| Crystal | Space group | Method | Result |
|---|---|---|---|
| La4NiIr3 | Pmm2 | r2SCAN | ρλ figure of merit along the worst transport axis 24.5 ×10⁻¹⁶ Ω m² |
| monoclinic Hf$_2$PtAs | P2$_1$/m | r2SCAN | ρλ figure of merit along the worst transport axis 40.0 ×10⁻¹⁶ Ω m² |
| La2Fe2Si2C | C2/m | r2SCAN | ρλ figure of merit along the worst transport axis 152 ×10⁻¹⁶ Ω m² |
| Hf4Nb2Sn3C3 | C2/c | r2SCAN | ρλ figure of merit along the worst transport axis 33.9 ×10⁻¹⁶ Ω m² |
| monoclinic Co$_4$RhPt$_3$ | C2/m | r2SCAN | ρλ figure of merit along the worst transport axis 18.6 ×10⁻¹⁶ Ω m²; spin polarization of the current 41 % |
| Sr2Au3 | Cmcm | r2SCAN | ρλ figure of merit along the worst transport axis 27.3 ×10⁻¹⁶ Ω m² |
| tetragonal NiIrGaAl | P4mm | r2SCAN | ρλ figure of merit along the worst transport axis 13.3 ×10⁻¹⁶ Ω m² |
| monoclinic Hf$_2$V$_3$Ga$_4$ | P2$_1$/c | r2SCAN | ρλ figure of merit along the worst transport axis 63.5 ×10⁻¹⁶ Ω m²; spin polarization of the current -70 % |